{"formula": "SnPd7", "sg": "Fm-3m", "xc": "PBEsol", "volume [Å^3/atom]": 15.1}
{"formula": "GaIn3P3Sb", "sg": "Pmm2", "xc": "PET-OMAD-S (machine-learned potential)", "bulk modulus B0 [GPa]": 59}
{"formula": "CaO", "sg": "P63/mmc", "case": "biaxial ε∥ = +1.5%, (0001) plane", "xc": "LDA", "ΔE vs. the undeformed cell [meV per atom]": 5.123, "half-trace of the in-plane stress tensor (compression negative) [GPa]": 4.220}
{"formula": "TiN2O6F2", "sg": "P-3", "xc": "r2SCAN", "remark": "doubtful: it includes the strain energy of another functional's geometry", "formation enthalpy [eV per atom]": -0.88}
{"formula": "Ni2PtCoAl8", "sg": "C2/m", "xc": "LDA", "electronic density of states near the Fermi level (within about 0.4 eV) [states/eV per atom]": 0.345}
{"formula": "In6NP5", "sg": "P3m1", "xc": "rev-vdW-DF2", "remark": "doubtful: it includes the strain energy of another functional's geometry", "formation enthalpy [eV per atom]": -0.08}
{"formula": "In2RhSc3", "sg": "P4/mmm", "xc": "PBEsol", "volume [Å^3/atom]": 19.8}
{"formula": "Ni3S", "sg": "Cmcm", "xc": "HSE06", "remark": "doubtful: it relaxed to a cell whose proportions differ from the given one's by over 8%", "minimum optical phonon frequency ω_min at the Γ point (imaginary modes negative) [cm⁻¹]": 93.82}
{"formula": "GdRu2", "sg": "Fd-3m", "case": "on the lattice of GdFe2", "xc": "PBEsol+U", "magnetic moment per atom [Bohr magnetons per atom]": 0.00, "measured": "unstrained GdRu2 (MgZn2 type, P63/mmc): saturation moment per atom = 2.1 μB (0 K)"}
{"formula": "Pb2GeSn", "sg": "R-3m", "xc": "PBEsol", "electronic density of states near the Fermi level (within about 0.2 eV) [states/eV per atom]": 0.210, "modulus of rigidity (Hill average) [GPa]": 15.46, "Young's modulus (Voigt–Reuss–Hill average) [GPa]": 40.72, "second-order elastic constant C11 [GPa]": 60.22, "second-order elastic constant C12 [GPa]": 25.28, "second-order elastic constant C13 [GPa]": 24.68}
{"formula": "2H-AlAuO2", "xc": "r2SCAN", "volume [Å^3/atom]": 11.1}
{"formula": "Al5CuCo2", "sg": "Pm", "xc": "HSE06", "remark": "doubtful: it includes the strain energy of another functional's geometry", "formation enthalpy [eV per atom]": -0.14}
{"formula": "InAl2P2As", "sg": "Cm", "xc": "r2SCAN", "calculated minimum direct band gap [eV]": 2.011}
{"formula": "Ir2LaSiAs", "sg": "I4mm", "xc": "MS-PBEl", "volume [Å^3/atom]": 17.7}
{"formula": "IrBaNaH6", "sg": "F-43m", "xc": "r2SCAN", "volume [Å^3/atom]": 13.1}
{"formula": "SnCdS2", "sg": "P4/mmm", "xc": "r2SCAN", "calculated E_gap [eV]": 0.00}
{"formula": "PtIr", "sg": "Pm-3m", "xc": "r2SCAN", "formation enthalpy [eV per atom]": 0.43}
{"formula": "Nb3HfS6Te2", "sg": "P3m1", "xc": "HSE06+D3(BJ)", "formation enthalpy [eV per atom]": -1.15}
{"formula": "BiAg3Se4", "sg": "P-43m", "xc": "SevenNet-l3i5 (machine-learned potential)", "longitudinal sound velocity vl (polycrystalline) [km/s]": 2.850, "polycrystalline transverse sound velocity [km/s]": 1.077, "θD from elastic constants [K]": 117.9}
{"formula": "Sr3La3P3TeSe2", "sg": "Cm", "xc": "optB88-vdW", "remark": "doubtful: it includes the strain energy of another functional's geometry", "ΔE_mix vs. R3m SrLaPSe and R3m SrLaPTe [meV per atom]": 8.202}
{"formula": "Si7C", "sg": "Amm2", "xc": "HSE06", "remark": "doubtful", "calculated minimum direct band gap [eV]": 0.201}
{"formula": "Sr2AsPS6", "sg": "R3", "xc": "rVV10", "bulk modulus B0 [GPa]": 26}
{"formula": "WPO4", "sg": "Amm2", "xc": "PET-OMAD-S (machine-learned potential)", "bulk modulus B0 [GPa]": 133}
{"formula": "Pt2MgCaO6", "sg": "R3", "xc": "r2SCAN", "orientationally averaged effective hole mass (harmonic average) [m₀]": 1.974}
{"formula": "PtPb3S7Te", "sg": "R3m", "case": "in the unit cell of Sn3PtS7Te", "xc": "MACE-MPA-0 (machine-learned potential)", "minimum optical phonon frequency ω_min at the Γ point (imaginary modes negative) [cm⁻¹]": -55.50}
{"formula": "Hf5CN4", "sg": "I4/m", "case": "under an applied pressure of 6 GPa", "xc": "r2SCAN", "a-axis lattice constant [Å]": 7.150, "c lattice constant [Å]": 4.509, "volumetric mass density [g/cm3]": 13.84, "mean nearest-neighbour distance [Å]": 2.243, "average nearest-neighbor distance at the 6-coordinate C site [Å]": 2.242}
{"formula": "BeHgSn2As4", "sg": "I-4", "xc": "r2SCAN", "minimum optical phonon frequency ω_min at the Γ point (imaginary modes negative) [cm⁻¹]": 47.15}
{"formula": "SrPb2Bi", "sg": "P4/mmm", "case": "+1.6% biaxial strain in the (110) plane", "xc": "HSE06", "calculated E_gap [eV]": 0.00}
{"formula": "Zn4Hg2TeSSe4", "sg": "C2", "case": "[100]–[010] shear strain: +1.2%", "xc": "PBEsol", "ΔE vs. the undeformed cell [meV per atom]": 0.348, "σ_shear [GPa]": 0.378}
{"formula": "Al2Pt3PdZr2", "sg": "P3m1", "xc": "MACE-MPA-0 (machine-learned potential)", "bulk modulus B0 [GPa]": 174}
{"formula": "MgCs2H4", "sg": "I4/mmm", "case": "-1.6% axial strain in the [100] direction", "xc": "DD-RSH-CAM", "calculated E_gap [eV]": 5.15}
{"formula": "AuPbSb", "sg": "F-43m", "xc": "SCAN", "calculated E_gap [eV]": 0.00}